Q: What does HSE06 on r²SCAN geometries give for an H atom (neighbours Ga at 1.74 Å (which has 4 O), In at 1.89 Å (4 O); nearest O at 2.45 and 2.48 Å; H at 2.11 Å) at an O vacancy holding two H (charge +1; as two H on metals; the missing O was bonded to 1 In, 1 Ga and 2 Zn; nearest metals In at 1.8 Å, Zn at 2.2 Å, Zn at 2.2 Å, Ga at 2.3 Å and Zn at 3.5 Å) in amorphous indium gallium zinc oxide with an atomic ratio of In:Ga:Zn = 2:1:1 (remark: a learned potential made the glass; the structure isn't a minimum in HSE06; this form is never the stable one in HSE06)?
A: The s-orbital spin population in the atom's PAW sphere is 0.116 electrons.

Task: estimate the HSE06 on r²SCAN geometries result for an In atom (neighbours O at 2.08, 2.11, 2.11, 2.11 and 2.35 Å; nearest metal Ga at 3.17 Å; 2.85 Å from the defect) at an O vacancy holding two H (charge +1; as two H on metals; the missing O was bonded to 1 In and 3 Ga; nearest metals Ga at 2.1 Å, Ga at 2.3 Å, In at 2.3 Å, Ga at 2.9 Å and In at 3.6 Å) in a-In-Ga-O (cation ratio In:Ga = 1:5) (remark: a learned potential made the glass; the structure isn't a minimum in HSE06; this form is never the stable one in HSE06).
Answer: s-orbital spin population in the atom's PAW sphere -0.002 electrons, p spin population ρp inside the atom's PAW sphere -0.002 electrons and l = 2 spin population in the atom's PAW augmentation sphere -0.001 electrons